RbAgUTeS2 (Cmcm, orthorhombic)
functional: r2SCAN+rVV10
remark: the magnetic order is undecided
net magnetic moment: 0.3 μB per atom